## Al3Zn3Zr2 (#47)
r2SCAN meta-GGA results
shortest Zn–Al bond length: 2.83 Å
shortest Zr–Al bond length: 2.85 Å